Simulation summary

Crystal & Space group & Functional & Result \\
\hline
vanadium tin silicide (V$_{12}$Sn$_3$Si) & Pmmm, No. 47 & DFT (r2SCAN) & calculated electronic band gap 0.0 eV \\
LiCuSbO4 & Imma & r2SCAN shifted to the HSE06 gap & zero-frequency electronic refractive index 1.88; ε$_∞$ 3.55; 589 nm refractive index 1.93; Δn(λ → ∞) 0.075; birefringence Δn at 589 nm 0.081; constringence 23 \\
strontium tin selenide (Sr$_2$SnSe$_3$) & C2/c, No. 15 & r2SCAN+rVV10 shifted to the HSE06 gap & calculated absorption onset relative to the band gap 0.08 eV; E$_{onset}$ (direct absorption, α = 10/μm) 2.34 eV; direct-transition absorption coefficient α(589 nm) 0.00 per μm; ideal solar cell efficiency η (thickness L = 0.5 μm, direct absorption) 17.3 % \\
La6TcBr10 & P-1 & r2SCAN+rVV10 & Tc-site V$_{zz}$ 2.21 ×10²¹ V/m²; technetium electric field gradient (EFG) asymmetry parameter 0.55; absolute value of eQV_zz/h at the technetium nucleus 6.89 MHz; highest Tc NQR frequency 1.12 MHz \\